[DFT (r2SCAN)] amorphous In-Ga-Zn-O (In:Ga:Zn = 1:3:2), Ga atom (neighbours O at 1.86, 1.88 and 2.01 Å; nearest metal Zn at 2.61 Å; 2.84 Å from the defect) with the most spin in its sphere at an O vacancy holding one H (charge 0; as H on metal; the missing O was bonded to 1 In and 2 Ga; nearest metals Ga at 1.7 Å, In at 2.2 Å, Ga at 2.8 Å, Ga at 2.8 Å and Ga at 3.3 Å) (remark: not checked against measurements; a learned potential made the glass; this method's Ga and In couplings were 30 to 70% too small in two measured radicals; the isotropic part lacks core polarization; this form is never the stable one in HSE06): isotropic average Tr(A)/3 of the ⁶⁹Ga hyperfine tensor = 3483 MHz, ⁶⁹Ga principal HFCC (smallest in magnitude) = 3408 MHz, principal value of A(⁶⁹Ga) with the second-largest magnitude = 3408 MHz, principal ⁶⁹Ga HFCC (largest in magnitude) = 3632 MHz
[HSE06 on r²SCAN geometries] amorphous In-Ga-Zn-O (In:Ga:Zn = 1:1:2), Ga atom (neighbours O at 1.84, 1.84, 1.88 and 2.11 Å; H at 1.90 Å; nearest metal Zn at 2.94 Å; 1.9 Å from the defect) at an O vacancy holding one H (charge 0; as H on metal; the missing O was bonded to 1 In, 1 Ga and 2 Zn; nearest metals In at 1.6 Å, Zn at 2.3 Å, Zn at 2.4 Å, Ga at 2.4 Å and Ga at 3.5 Å) (remark: not checked against measurements; a learned potential made the glass; this method's Ga and In couplings were 30 to 70% too small in two measured radicals; the isotropic part lacks core polarization; this form is never the stable one in HSE06): isotropic average Tr(A)/3 of the ⁶⁹Ga hyperfine tensor = 87.0 MHz, ⁶⁹Ga principal HFCC (smallest in magnitude) = 73.0 MHz, principal value of A(⁶⁹Ga) with the second-largest magnitude = 75.0 MHz, principal ⁶⁹Ga HFCC (largest in magnitude) = 115 MHz
[HSE06 on r²SCAN geometries] amorphous In-Ga-Zn oxide (In:Ga:Zn = 1:4:1), metal with the most spin at an O vacancy (charge +1) (remark: not checked against measurements; a learned potential made the glass; this method's Ga and In couplings were 30 to 70% too small in two measured radicals; the isotropic part lacks core polarization; such forms are almost never the stable ones; some sites may ionize in a larger cell): average Fermi contact coupling A_iso of ⁶⁹Ga over the 26 sites where that is Ga = 1996 MHz, lowest isotropic hyperfine coupling of gallium-69 over 26 sites where that is Ga = 923 MHz, most positive signed A_iso of ⁶⁹Ga among 26 sites where that is Ga = 3511 MHz, site-to-site 1σ variation in the isotropic hyperfine coupling of ⁶⁹Ga over the 26 sites where that is Ga = 743 MHz, isotropic ⁶⁹Ga hyperfine coupling (mean over the 7 sites where it's bonded to 4 O) = 2380 MHz
[LAK on r²SCAN geometries] amorphous In-Ga-Zn-O (In:Ga:Zn = 2:3:1), metal with the most spin at an O vacancy (charge +1) (remark: not checked against measurements; a learned potential made the glass; the isotropic part lacks core polarization; such forms are almost never the stable ones; some sites may ionize in a larger cell): average Fermi contact coupling A_iso of ⁶⁹Ga over the 18 sites where that is Ga = 1906 MHz, lowest isotropic hyperfine coupling of gallium-69 over 18 sites where that is Ga = 815 MHz
[DFT (r2SCAN)] amorphous InGaO_x (In/Ga = 1/2), Ga atom (neighbours O at 1.82, 1.84, 1.85 and 1.86 Å; nearest metal Ga at 2.97 Å; 6.5 Å from the defect) at an O vacancy holding one H (charge 0; as H on metal; the missing O was bonded to 2 In and 2 Ga; nearest metals Ga at 1.7 Å, Ga at 2.3 Å, In at 2.4 Å, In at 2.6 Å and Ga at 3.6 Å) (remark: not checked against measurements; a learned potential made the glass; it may ionize in a larger cell; this method's Ga and In couplings were 30 to 70% too small in two measured radicals; the isotropic part lacks core polarization; this form is never the stable one in HSE06): isotropic average Tr(A)/3 of the ⁶⁹Ga hyperfine tensor = 181 MHz, ⁶⁹Ga principal HFCC (smallest in magnitude) = 176 MHz, principal value of A(⁶⁹Ga) with the second-largest magnitude = 176 MHz, principal ⁶⁹Ga HFCC (largest in magnitude) = 191 MHz
[DFT (r2SCAN)] amorphous In-Ga-Zn-O (In:Ga:Zn = 1:3:6), Ga atom (neighbours O at 1.81, 1.83, 1.86 and 1.94 Å; nearest metal Zn at 3.17 Å; 5.26 Å from the defect) at an O vacancy holding one H (charge 0; as H on metal; the missing O was bonded to 1 Ga and 3 Zn; nearest metals Zn at 1.8 Å, Zn at 2.0 Å, Ga at 2.2 Å, Zn at 2.5 Å and Zn at 3.2 Å) (remark: not checked against measurements; a learned potential made the glass; this method's Ga and In couplings were 30 to 70% too small in two measured radicals; the isotropic part lacks core polarization; this form is never the stable one in HSE06): isotropic average Tr(A)/3 of the ⁶⁹Ga hyperfine tensor = 157 MHz, ⁶⁹Ga principal HFCC (smallest in magnitude) = 150 MHz, principal value of A(⁶⁹Ga) with the second-largest magnitude = 150 MHz, principal ⁶⁹Ga HFCC (largest in magnitude) = 172 MHz
[HSE06 on r²SCAN geometries] amorphous In-Ga-Zn-O (In:Ga:Zn = 5:1:3), Ga atom (neighbours O at 1.79, 1.82 and 1.89 Å; nearest metal Zn at 3.14 Å; 2.32 Å from the defect) with the most spin in its sphere at an O vacancy holding one H (charge 0; as H on metal; the missing O was bonded to 1 Ga and 2 Zn; nearest metals Zn at 1.6 Å, Zn at 2.0 Å, Ga at 2.3 Å, In at 3.1 Å and Ga at 3.4 Å) (remark: not checked against measurements; a learned potential made the glass; it may ionize in a larger cell; this method's Ga and In couplings were 30 to 70% too small in two measured radicals; the isotropic part lacks core polarization; this form is never the stable one in HSE06): isotropic average Tr(A)/3 of the ⁶⁹Ga hyperfine tensor = 1276 MHz, ⁶⁹Ga principal HFCC (smallest in magnitude) = 1221 MHz, principal value of A(⁶⁹Ga) with the second-largest magnitude = 1225 MHz, principal ⁶⁹Ga HFCC (largest in magnitude) = 1382 MHz
[HSE06 on r²SCAN geometries] amorphous GaZnO_x (Ga/Zn = 2/1), Ga atom (neighbours O at 1.86, 1.86 and 1.92 Å; nearest metal Zn at 2.69 Å; 3.05 Å from the defect) with the most spin in its sphere at an O vacancy holding one H (charge 0; as H on metal; the missing O was bonded to 3 Ga; nearest metals Ga at 2.2 Å, Ga at 2.3 Å, Ga at 2.4 Å, Ga at 2.7 Å and Zn at 3.0 Å) (remark: not checked against measurements; a learned potential made the glass; this method's Ga and In couplings were 30 to 70% too small in two measured radicals; the isotropic part lacks core polarization; this form is never the stable one in HSE06): isotropic average Tr(A)/3 of the ⁶⁹Ga hyperfine tensor = 3059 MHz, ⁶⁹Ga principal HFCC (smallest in magnitude) = 2983 MHz, principal value of A(⁶⁹Ga) with the second-largest magnitude = 2986 MHz, principal ⁶⁹Ga HFCC (largest in magnitude) = 3209 MHz
[DFT (r2SCAN)] amorphous Ga-Zn oxide (Ga:Zn = 1:5), Ga atom (neighbours O at 1.88, 1.88 and 1.91 Å; H at 2.15 Å; nearest metal Zn at 2.86 Å; 1.57 Å from the defect) with the most spin in its sphere at an O vacancy holding one H (charge 0; as H on metal; the missing O was bonded to 1 Ga and 2 Zn; nearest metals Ga at 1.6 Å, Zn at 1.9 Å, Zn at 1.9 Å, Zn at 2.9 Å and Ga at 3.2 Å) (remark: not checked against measurements; a learned potential made the glass; it may ionize in a larger cell; this method's Ga and In couplings were 30 to 70% too small in two measured radicals; the isotropic part lacks core polarization; this form is never the stable one in HSE06): isotropic average Tr(A)/3 of the ⁶⁹Ga hyperfine tensor = 1742 MHz, ⁶⁹Ga principal HFCC (smallest in magnitude) = 1692 MHz, principal value of A(⁶⁹Ga) with the second-largest magnitude = 1695 MHz, principal ⁶⁹Ga HFCC (largest in magnitude) = 1837 MHz
[DFT (r2SCAN)] amorphous GaZnO_x (Ga/Zn = 1/1), Ga atom (neighbours O at 1.80, 1.81, 1.87 and 1.94 Å; nearest metal Zn at 3.11 Å; 3.86 Å from the defect) at an O vacancy holding one H (charge 0; as H on metal; the missing O was bonded to 2 Ga and 2 Zn; nearest metals Ga at 1.7 Å, Ga at 1.9 Å, Zn at 2.2 Å, Zn at 2.4 Å and Zn at 3.5 Å) (remark: not checked against measurements; a learned potential made the glass; this method's Ga and In couplings were 30 to 70% too small in two measured radicals; the isotropic part lacks core polarization; this form is never the stable one in HSE06): isotropic average Tr(A)/3 of the ⁶⁹Ga hyperfine tensor = 68.4 MHz, ⁶⁹Ga principal HFCC (smallest in magnitude) = 65.5 MHz, principal value of A(⁶⁹Ga) with the second-largest magnitude = 65.8 MHz, principal ⁶⁹Ga HFCC (largest in magnitude) = 74.0 MHz
[DFT (r2SCAN)] amorphous GaZnO_x (Ga/Zn = 5/1), Ga atom (neighbours O at 1.87, 1.94, 1.98 and 2.08 Å; H at 1.65 Å; nearest metal Ga at 2.98 Å; 1.65 Å from the defect) at an O vacancy holding one H (charge 0; as H on metal; the missing O was bonded to 3 Ga; nearest metals Ga at 1.8 Å, Ga at 1.9 Å, Ga at 2.5 Å, Ga at 3.0 Å and Zn at 3.0 Å) (remark: not checked against measurements; a learned potential made the glass; this method's Ga and In couplings were 30 to 70% too small in two measured radicals; the isotropic part lacks core polarization; this form is never the stable one in HSE06): isotropic average Tr(A)/3 of the ⁶⁹Ga hyperfine tensor = 443 MHz, ⁶⁹Ga principal HFCC (smallest in magnitude) = 427 MHz, principal value of A(⁶⁹Ga) with the second-largest magnitude = 429 MHz, principal ⁶⁹Ga HFCC (largest in magnitude) = 472 MHz
[HSE06 on r²SCAN geometries] low-density a-InGaZnO4 model with ρ = 4.75 g·cm⁻³, Ga atom (neighbours O at 1.84, 1.86 and 2.16 Å; nearest metal Zn at 2.99 Å; 2.95 Å from the defect) with the most spin in its sphere at an O vacancy with one H 3.6 Å away (charge 0; as H on metal; the missing O was bonded to 1 In, 2 Ga and 1 Zn; the metals nearest to the vacant site are Ga at 1.8 Å, Zn at 2.7 Å, Ga at 3.0 Å, Ga at 3.4 Å and Ga at 3.7 Å) (remark: not checked against measurements; a learned potential made the glass; this method's Ga and In couplings were 30 to 70% too small in two measured radicals; the isotropic part lacks core polarization; this form is never the stable one in HSE06): isotropic average Tr(A)/3 of the ⁶⁹Ga hyperfine tensor = 4413 MHz, ⁶⁹Ga principal HFCC (smallest in magnitude) = 4337 MHz, principal value of A(⁶⁹Ga) with the second-largest magnitude = 4338 MHz, principal ⁶⁹Ga HFCC (largest in magnitude) = 4563 MHz
[LAK on r²SCAN geometries] amorphous In-Ga-Zn-O (In:Ga:Zn = 3:1:1), Ga atom (neighbours O at 1.84, 1.85 and 1.92 Å; nearest metal In at 2.98 Å; 1.63 Å from the defect) with the most spin in its sphere at an O vacancy with one H 2.9 Å away (charge 0; as H on metal; the missing O was bonded to 2 In, 1 Ga and 1 Zn; the metals nearest to the vacant site are Ga at 1.6 Å, In at 2.2 Å, In at 2.3 Å, Zn at 2.4 Å and Ga at 3.2 Å) (remark: not checked against measurements; a learned potential made the glass; the structure isn't a minimum in HSE06; it may ionize in a larger cell; the isotropic part lacks core polarization; this form is never the stable one in HSE06): isotropic average Tr(A)/3 of the ⁶⁹Ga hyperfine tensor = 2648 MHz, ⁶⁹Ga principal HFCC (smallest in magnitude) = 2569 MHz, principal value of A(⁶⁹Ga) with the second-largest magnitude = 2572 MHz, principal ⁶⁹Ga HFCC (largest in magnitude) = 2802 MHz